Formula; Case; Method; ²⁵Mg quadrupolar coupling constant CQ [MHz]; Voronoi atomic spin population ρ [electrons]
magnesium monoxide; nearest-neighbor Va_O–N_O pair, charge +2, spin 1/2, about C2 symmetry, nucleus: Mg with 4 O at 1.96 to 2.09 Å and 1 N at 2.07 Å, 2.07 Å from the atom with the most spin, mean of 2 alike; PBEsol on HSE06 geometries; -9.08; -0.008